Computed values

At the MACE-MPA-0 (machine-learned potential) level, Hg$_2$AgYb$_3$Ge$_3$ (Amm2) shows a transverse speed of sound in a polycrystal of 1.545 km/s and an elastic Debye temperature of 182.4 K.
At the rVV10 level, β-AlPt shows a density of states within about 0.4 eV of the Fermi level of 0.354 states/eV per atom.
At the PBEsol level, neutral Sn on the Au site (next to 1 Ag, 6 In and 1 Sn) in Sn$_3$Au$_5$In$_6$Ag (P1) (supercell size: 30 atoms) shows a density of states within about 0.4 eV of the Fermi level of 0.334 states/eV per atom.
At the PBEsol level, the (111) surface of Mg2C (Fm-3m) (12.5 Å film) shows a surface energy of 1.0 J/m².
According to GAM, an In-on-Zn substitution in SnZnMg (Cmc2$_1$) (substitution level 1/8) has a density of states within about 0.4 eV of the Fermi level of 0.335 states/eV per atom.
According to PBEsol+DMFT, Al$_3$Fe$_4$Ta (P4/mmm) has a largest lasting moment of a d shell in the paramagnet of 0.909 μB, a largest instantaneous moment of a d shell of 1.871 μB and a mass enhancement of the quasiparticles of 2.108.
At the r2SCAN level, neutral Zn on the As site in ZnGdAsO (P4/nmm) (supercell size: 32 atoms) (remark: doubtful) shows a net spin moment of the cell of 56.11 μB and a largest spin moment on one atom of 6.918 μB.
At the optB88-vdW level, TiZr2N (C2/m) shows a density of states within about 0.4 eV of the Fermi level of 0.790 states/eV per atom.